gallium antimonide (space group P3m1, #156), neutral H interstitial defect (H$_\text{i}$), 36-site supercell, μ_Sb at the Sb-rich limit by DFT (PBE) (remark: doubtful: it includes the strain energy of another functional's geometry) -> formation energy 1.2 eV
zinc chromite (space group Fd$\bar{3}$m, #227), neutral missing Zn atom (VZn), supercell size: 28 atoms, reference: pure elements by DFT (PBE) (remark: not the ground state; doubtful: it includes the strain energy of another functional's geometry) -> formation energy 2.5 eV